Computed values

We ran PBE0-D3(BJ) on r²SCAN+rVV10 geometries on the reaction B-N + H2 → B-H + H-N of one molecule with one B-N bond in amorphous Si28B24N54C8H10 cell representing SiBCN with 8 at.% H (at one 1.4 Å bond picked as typical, with the attacked B bonded to 2 N and 1 C, and the leaving N to 1 H, 1 B and 1 Si at angles of 120° and 123° to the bond) (remark: not checked against measurements; the glass is a bond-switching model; this glass's gap and easiest reactions may be those of defects) and found that its pre-reactive complex energy relative to the separated reactants (free molecule and empty glass) is -0.17 eV.

We ran rev-vdW-DF2 on r²SCAN+rVV10 geometries on the reaction Si-O + HF → Si-F + H-O of one molecule with one Si-O bond in organosilicate glass (SiCOH) with two methyl groups to three Si (modelled as Si27C18O45H54) (at one 1.63 Å bond picked for a low transition state, with the attacked Si bonded to 3 O and 1 C, and the leaving O to 2 Si at an angle of 134° to the bond) (remark: not checked against measurements; the glass is a bond-switching model) and found that its pre-reactive complex energy relative to the separated reactants (free molecule and empty glass) is -0.35 eV.

We ran r²SCAN+rVV10 on the reaction Al-N + H2 → Al-H + H-N of one molecule with one Al-N bond in AlN glass (at one 1.97 Å bond picked as typical, with the attacked Al bonded to 4 N, and the leaving N to 4 Al at angles of 89°, 107° and 112° to the bond) (remark: not checked against measurements; a learned potential made the glass; the search is unsure in glasses with a metal) and found that its pre-reactive complex energy relative to the separated reactants (free molecule and empty glass) is 1.28 eV.

When the reaction Si-H + NH3 → Si-NH2 + H2 of one molecule with one Si-H bond in amorphous SiC:H with a hydrogen content of 42 at.% (simulation cell Si40C44H60) (at one 1.49 Å bond picked as typical, with the attacked Si bonded to 2 H and 2 C, and the leaving H to 1 Si) is calculated with PBE0-D3(BJ) on r²SCAN+rVV10 geometries (remark: not checked against measurements; the glass is a bond-switching model), the pre-reactive complex energy relative to the separated reactants (free molecule and empty glass) is -0.06 eV.

We ran r²SCAN on r²SCAN+rVV10 geometries on the reaction P-O + NH3 → P-NH2 + H-O of one molecule with one P-O bond in borophosphosilicate glass with three B and two P to 14 Si (modelled as Si28B6P4O75) (at one 1.58 Å bond picked for a low transition state and for a low product, with the attacked P bonded to 4 O, and the leaving O to 1 P and 1 Si at an angle of 122° to the bond) (remark: not checked against measurements; the glass is a bond-switching model; other bonds change too) and found that its pre-reactive complex energy relative to the separated reactants (free molecule and empty glass) is -0.74 eV.

We ran PBE0-D3(BJ) on r²SCAN+rVV10 geometries on the reaction Si-O + NH3 → Si-NH2 + H-O of one molecule with one Si-O bond in Si4O5N2 glass (at one 1.67 Å bond picked for a low transition state and for a low product, with the attacked Si bonded to 3 O and 1 N, and the leaving O to 2 Si at an angle of 91° to the bond) (remark: not checked against measurements; a learned potential made the glass; other bonds change too; the molecule is no longer intact at the start) and found that its pre-reactive complex energy relative to the separated reactants (free molecule and empty glass) is -0.60 eV.

We ran rev-vdW-DF2 on r²SCAN+rVV10 geometries on the reaction Mg-O + H2O → Mg-OH + H-O of one molecule with one Mg-O bond in amorphous MgSiO3 (at one 1.91 Å bond picked for a low transition state, with the attacked Mg bonded to 5 O, and the leaving O to 1 Si and 2 Mg at angles of 88° and 170° to the bond) (remark: not checked against measurements; a learned potential made the glass; other bonds change too; the search is unsure in glasses with a metal) and found that its pre-reactive complex energy relative to the separated reactants (free molecule and empty glass) is -1.32 eV.

When the reaction Si-CH3 + H2O → Si-OH + CH4 of one molecule with one Si-CH3 bond in amorphous SiCN:H dielectric whose H atomic fraction is 39% (represented by Si36N22C28H54) (at one 1.87 Å bond picked as typical, with the attacked Si bonded to 1 H and 3 C, and the leaving C to 3 H and 1 Si at angles of 105°, 113° and 114° to the bond) is calculated with r²SCAN+rVV10 (remark: not checked against measurements; the glass is a bond-switching model), the pre-reactive complex energy relative to the separated reactants (free molecule and empty glass) is -0.46 eV.

When the reaction Si-CH3 + HF → Si-F + CH4 of one molecule with one Si-CH3 bond in Si22C22O33H66 supercell representing low-k OSG (SiCOH) with one terminal methyl per Si (at one 1.85 Å bond picked for a low product, with the attacked Si bonded to 3 O and 1 C, and the leaving C to 3 H and 1 Si at angles of 110°, 110° and 113° to the bond) is calculated with rev-vdW-DF2 on r²SCAN+rVV10 geometries (remark: not checked against measurements; the glass is a bond-switching model), the pre-reactive complex energy relative to the separated reactants (free molecule and empty glass) is -0.20 eV.

When the reaction Al-O + HF → Al-F + H-O of one molecule with one Al-O bond in amorphous Al2O3 (at one 1.88 Å bond picked for a low transition state, with the attacked Al bonded to 5 O, and the leaving O to 3 Al at angles of 94° and 131° to the bond) is calculated with r²SCAN on r²SCAN+rVV10 geometries (remark: not checked against measurements; a learned potential made the glass; other bonds change too; the search is unsure in glasses with a metal), the pre-reactive complex energy relative to the separated reactants (free molecule and empty glass) is -0.42 eV.

We ran PBE0-D3(BJ) on r²SCAN+rVV10 geometries on the reaction Si-O + H2O → Si-OH + H-O of one molecule with one Si-O bond in Al2SiO5 glass (at one 1.61 Å bond picked for a low product, with the attacked Si bonded to 4 O, and the leaving O to 1 Si and 1 Al at an angle of 113° to the bond) (remark: not checked against measurements; a learned potential made the glass; other bonds change too; the search is unsure in glasses with a metal) and found that its pre-reactive complex energy relative to the separated reactants (free molecule and empty glass) is -1.63 eV.

When the reaction Si-O + NH3 → Si-NH2 + H-O of one molecule with one Si-O bond in phosphosilicate glass with one P to eight Si (modelled as Si32P4O74) (at one 1.63 Å bond picked for a low transition state and for a low product, with the attacked Si bonded to 4 O, and the leaving O to 1 P and 1 Si at an angle of 155° to the bond) is calculated with rev-vdW-DF2 on r²SCAN+rVV10 geometries (remark: not checked against measurements; the glass is a bond-switching model), the pre-reactive complex energy relative to the separated reactants (free molecule and empty glass) is -0.66 eV.

When the reaction Si-O + H2O → Si-OH + H-O of one molecule with one Si-O bond in SiCO glass without hydrogen (carbon content 9 at.%, represented by Si42C10O64) (at one 1.61 Å bond picked as typical, with the attacked Si bonded to 4 O, and the leaving O to 2 Si at an angle of 129° to the bond) is calculated with PBE0-D3(BJ) on r²SCAN+rVV10 geometries (remark: not checked against measurements; the glass is a bond-switching model), the pre-reactive complex energy relative to the separated reactants (free molecule and empty glass) is -0.40 eV.

When the reaction Si-N + HF → Si-F + H-N of one molecule with one Si-N bond in Hf2Si2O5N2 glass (at one 1.7 Å bond picked as typical, with the attacked Si bonded to 2 O and 2 N, and the leaving N to 3 Si at angles of 122° and 123° to the bond) is calculated with rev-vdW-DF2 on r²SCAN+rVV10 geometries (remark: not checked against measurements; a learned potential made the glass; other bonds change too; the search is unsure in glasses with a metal), the pre-reactive complex energy relative to the separated reactants (free molecule and empty glass) is -0.79 eV.

When the reaction Si-H + H2O → Si-OH + H2 of one molecule with one Si-H bond in amorphous SiCN:H dielectric whose H atomic fraction is 21% (represented by Si46N32C26H28) (at one 1.49 Å bond picked for a low transition state, with the attacked Si bonded to 1 H, 1 N and 2 C, and the leaving H to 1 Si) is calculated with r²SCAN on r²SCAN+rVV10 geometries (remark: not checked against measurements; the glass is a bond-switching model; this glass's gap and easiest reactions may be those of defects), the pre-reactive complex energy relative to the separated reactants (free molecule and empty glass) is -0.64 eV.

We ran rev-vdW-DF2 on r²SCAN+rVV10 geometries on the reaction Si-O + H2 → Si-H + H-O of one molecule with one Si-O bond in Si30C10O55H30 model of organosilicate glass (SiCOH) with a methyl-to-silicon ratio of 1:3 (at one 1.63 Å bond picked for a low product, with the attacked Si bonded to 3 O and 1 C, and the leaving O to 2 Si at an angle of 145° to the bond) (remark: not checked against measurements; the glass is a bond-switching model) and found that its pre-reactive complex energy relative to the separated reactants (free molecule and empty glass) is -0.06 eV.